At the r²SCAN level, SrZnIn6 (space group P4/mmm) shows a real dielectric function ε1(633 nm) of -8.7 and an imaginary part of the dielectric constant at a wavelength of 633 nm of 26.

At the HSE06 level, Sr10Cu5WMo4O30 (space group C2/m) shows a magnitude of the largest Cu magnetic moment within atomic spheres of 0.77 Bohr magnetons.